DFT results

| formula | space group | functional | remark | result |
|---|---|---|---|---|
| rock salt TaC | Fm-3m | r2SCAN | - | energy given off on taking up solid Ni 0.18 eV per Ni atom; mass that the first step takes up as Ni 15.2 % |
| Ta3AlC2 | P63/mmc | r2SCAN | - | energy given off on taking up solid Ni 1.05 eV per Ni atom; mass that the first step takes up as Ni 6.6 % |
| Ba3GaO5 | I4/mcm | r2SCAN | the crystal is unstable | energy given off on taking up solid Ni 3.93 eV per Ni atom |
| α-Ta2C | P-3m1 | r2SCAN | - | energy given off on taking up solid Ni 0.24 eV per Ni atom; mass that the first step takes up as Ni 31.4 % |
| rock-salt TiC | Fm-3m | r2SCAN | - | energy given off on taking up solid Ni 0.00 eV per Ni atom; mass that the first step takes up as Ni 0.0 % |